We ran r2SCAN meta-GGA on ScZr4N5 (I4/m, no. 87) (temperature: 1800, phases: crystal) and found that its V_cryst (AIMD, 1800 K) is 12.51 Å3/atom. When Y5Si2B8 (P4/mbm, no. 127) (temperature: 1800, phases: crystal) is calculated with r2SCAN meta-GGA, the V_cryst (AIMD, 1800 K) is 14.97 Å3/atom. We ran r2SCAN meta-GGA on rock-salt LuS (Fm-3m, no. 225) (temperature: 1800, phases: crystal) and found that its V_cryst (AIMD, 1800 K) is 20.94 Å3/atom.